* single Cu atom adsorbed on Ru(0001) with 1/4 of the top-layer Ru atoms replaced by Cu: r²SCAN+rVV10 (remark: the slab's magnetism may be an artefact; the added element's arrangement is assumed) distance to the closest Cu atom at the transition state for the easiest surface hop 2.33 angstrom, transition-state height above the clean surface's topmost atom, for the lowest-barrier hop 1.79 angstrom, Bader charge at the saddle point of the lowest-barrier hop 0.06 e, size of the adatom's Hirshfeld spin moment at the activated state of the easiest hop 0.00 μ_B
* InGaZnO4 in the amorphous state, Ga atom (bonded to 4 O; 3.22 Å from the defect) at interstitial H (charge -1; as H on metal; nearest metals Zn at 1.8 Å, In at 2.0 Å, Ga at 2.8 Å, Ga at 3.1 Å and In at 3.2 Å): HSE06 on r²SCAN geometries (remark: such values missed their lab check; a learned potential made the glass; usually not the lowest form at this charge) ⁷¹Ga quadrupole coupling constant (C_Q) 19.3 MHz